## NiSb2Te5 (space group P1)
r²SCAN+rVV10 results
average volume per atom: 30.1 Å³ per atom

## BBi (space group Im-3)
r²SCAN+rVV10 results
average volume per atom: 21.9 Å³ per atom